{"formula": "Mn4ZrErSi4", "sg": "P4/mmm", "case": "gap: HSE06", "xc": "r2SCAN, with independent particles", "absorber thickness for OD = 3 at λ = 193 nm [nm]": 50, "film RI at 193 nm": 2.19, "extinction coefficient κ of the film at a wavelength of 193 nm": 2.09}
{"formula": "CoYSb2", "sg": "P4/nmm", "case": "gap: HSE06", "xc": "r2SCAN, with independent particles", "absorber thickness for OD = 3 at λ = 193 nm [nm]": 47, "film RI at 193 nm": 1.59, "extinction coefficient κ of the film at a wavelength of 193 nm": 2.27}
{"formula": "Rh2Se3", "sg": "Pbcn", "case": "gap: HSE06", "xc": "r2SCAN, with independent particles", "absorber thickness for OD = 3 at λ = 193 nm [nm]": 90, "film RI at 193 nm": 1.52, "extinction coefficient κ of the film at a wavelength of 193 nm": 1.21}
{"formula": "Sn5Co6Sm3", "sg": "Immm", "case": "gap: HSE06", "xc": "PBEsol, with independent particles", "absorber thickness for OD = 3 at λ = 193 nm [nm]": 47, "film RI at 193 nm": 1.56, "extinction coefficient κ of the film at a wavelength of 193 nm": 2.28}
{"formula": "pyrite IrO2", "case": "gap: HSE06", "xc": "r2SCAN, with independent particles", "absorber thickness for OD = 3 at λ = 193 nm [nm]": 55, "film RI at 193 nm": 2.51, "extinction coefficient κ of the film at a wavelength of 193 nm": 1.86}
{"formula": "La2CaC", "sg": "P-3m1", "case": "gap: HSE06", "xc": "PBEsol, with independent particles", "absorber thickness for OD = 3 at λ = 193 nm [nm]": 75, "film RI at 193 nm": 0.92, "extinction coefficient κ of the film at a wavelength of 193 nm": 1.51}
{"formula": "La4As3S", "sg": "Cmmm", "case": "gap: HSE06", "xc": "r2SCAN, with independent particles", "absorber thickness for OD = 3 at λ = 193 nm [nm]": 49, "film RI at 193 nm": 2.09, "extinction coefficient κ of the film at a wavelength of 193 nm": 2.13}
{"formula": "Cd2Ba5Sb4O2", "sg": "C2/m", "case": "gap: HSE06", "xc": "r2SCAN+rVV10 with the gap of HSE06, with independent particles", "absorber thickness for OD = 3 at λ = 193 nm [nm]": 63, "film RI at 193 nm": 1.28, "extinction coefficient κ of the film at a wavelength of 193 nm": 1.75}
{"formula": "β-AlCo", "case": "gap: HSE06", "xc": "PBEsol, with independent particles", "absorber thickness for OD = 3 at λ = 193 nm [nm]": 46, "film RI at 193 nm": 2.54, "extinction coefficient κ of the film at a wavelength of 193 nm": 2.24}
{"formula": "NbTe2", "sg": "P-6m2", "case": "gap: HSE06", "xc": "r2SCAN+rVV10, with independent particles", "absorber thickness for OD = 3 at λ = 193 nm [nm]": 65, "film RI at 193 nm": 1.30, "extinction coefficient κ of the film at a wavelength of 193 nm": 1.71}
{"formula": "Nb2TiC3", "sg": "C2/m", "case": "gap: HSE06", "xc": "r2SCAN, with independent particles", "absorber thickness for OD = 3 at λ = 193 nm [nm]": 42, "film RI at 193 nm": 2.07, "extinction coefficient κ of the film at a wavelength of 193 nm": 2.48}
{"formula": "Ni3InH", "sg": "Pm-3m", "case": "gap: HSE06", "xc": "r2SCAN, with independent particles", "absorber thickness for OD = 3 at λ = 193 nm [nm]": 62, "film RI at 193 nm": 1.95, "extinction coefficient κ of the film at a wavelength of 193 nm": 1.72}
{"formula": "Zn17Y2", "sg": "R-3m", "case": "gap: HSE06", "xc": "r2SCAN, with independent particles", "absorber thickness for OD = 3 at λ = 193 nm [nm]": 55, "film RI at 193 nm": 0.50, "extinction coefficient κ of the film at a wavelength of 193 nm": 2.13}
{"formula": "Os2YSi2", "sg": "I4/mmm", "case": "gap: HSE06", "xc": "r2SCAN, with independent particles", "absorber thickness for OD = 3 at λ = 193 nm [nm]": 51, "film RI at 193 nm": 2.23, "extinction coefficient κ of the film at a wavelength of 193 nm": 2.06}
{"formula": "IrBa3", "sg": "Pnma", "case": "gap: HSE06", "xc": "r2SCAN, with independent particles", "absorber thickness for OD = 3 at λ = 193 nm [nm]": 100, "film RI at 193 nm": 0.83, "extinction coefficient κ of the film at a wavelength of 193 nm": 1.14}
{"formula": "GaHfCu2", "sg": "P63/mmc", "case": "gap: HSE06", "xc": "r2SCAN, with independent particles", "absorber thickness for OD = 3 at λ = 193 nm [nm]": 47, "film RI at 193 nm": 1.54, "extinction coefficient κ of the film at a wavelength of 193 nm": 2.30}